Calculated properties

indium zinc oxide (amorphous, 1 In per 5 Zn), Zn atom (bonded to 4 O; 3.31 Å from the defect) at interstitial H (charge -1; as H on metal; nearest metals Zn at 1.6 Å, Zn at 1.8 Å, Zn at 2.2 Å, Zn at 3.3 Å and Zn at 3.3 Å); r²SCAN (remark: not checked against measurements; a learned potential made the glass; usually not the lowest form at this charge; includes a lasting rearrangement of the glass; without the cell's charged background, about 0.2 eV higher per unit of positive charge; with the core hole its sign may differ); Zn 1s binding energy shift without final-state effects, relative to the Zn average in the defect-free film 0.12 eV; initial-state Zn 1s core-level binding energy shift relative to the same atom in the defect-free structure 0.07 eV
amorphous In-Ga-Zn oxide (In:Ga:Zn = 1:2:1), Zn atom (bonded to 3 O; to 4 O without the defect; 1.72 Å from the defect) at an O vacancy (charge 0; the missing O was bonded to 1 In, 1 Ga and 1 Zn; nearest metals Ga at 1.7 Å, Zn at 1.7 Å, In at 2.9 Å, Ga at 3.1 Å and Ga at 3.2 Å); r²SCAN (remark: not checked against measurements; a learned potential made the glass; includes a lasting rearrangement of the glass; with the core hole its sign may differ); Zn 1s binding energy shift without final-state effects, relative to the Zn average in the defect-free film 0.30 eV; initial-state Zn 1s core-level binding energy shift relative to the same atom in the defect-free structure 0.76 eV
amorphous In-Zn oxide (In:Zn = 1:3), Zn atom (bonded to 4 O; 2.34 Å from the defect) at interstitial H (charge +1; as a hydroxyl; nearest metals Zn at 2.3 Å, Zn at 2.5 Å, In at 2.8 Å, In at 2.8 Å and In at 3.0 Å); r²SCAN (remark: not checked against measurements; a learned potential made the glass; includes a lasting rearrangement of the glass; without the cell's charged background, about 0.2 eV higher per unit of positive charge; with the core hole its sign may differ); Zn 1s binding energy shift without final-state effects, relative to the Zn average in the defect-free film -0.14 eV; initial-state Zn 1s core-level binding energy shift relative to the same atom in the defect-free structure 0.11 eV
gallium zinc oxide (amorphous, 1 Ga per 5 Zn), Zn atom (bonded to 4 O; 2.08 Å from the defect) at an O vacancy (charge +2; the missing O was bonded to 4 Zn; nearest metals Zn at 2.1 Å, Zn at 2.6 Å, Zn at 2.7 Å, Zn at 2.8 Å and Zn at 3.4 Å); r²SCAN (remark: not checked against measurements; a learned potential made the glass; without the cell's charged background, about 0.2 eV higher per unit of positive charge; with the core hole its sign may differ); Zn 1s binding energy shift without final-state effects, relative to the Zn average in the defect-free film 0.33 eV; initial-state Zn 1s core-level binding energy shift relative to the same atom in the defect-free structure 0.58 eV
a-In–Ga–Zn–O with cation ratio In:Ga:Zn = 5:1:6, Zn atom (bonded to 5 O; 2.81 Å from the defect) at an O vacancy with one H 2.7 Å away (charge -1; as H on metal; the missing O was bonded to 1 In and 3 Zn; the metals nearest to the vacant site are Zn at 1.6 Å, Zn at 1.8 Å, In at 2.0 Å, Zn at 2.2 Å and Zn at 3.1 Å); r²SCAN (remark: not checked against measurements; a learned potential made the glass; it may ionize in a larger cell; metals trap two of the electrons, and in HSE06 such forms are almost never as stable as charge +1; without the cell's charged background, about 0.2 eV higher per unit of positive charge; with the core hole its sign may differ); Zn 1s binding energy shift without final-state effects, relative to the Zn average in the defect-free film -0.25 eV; initial-state Zn 1s core-level binding energy shift relative to the same atom in the defect-free structure 0.06 eV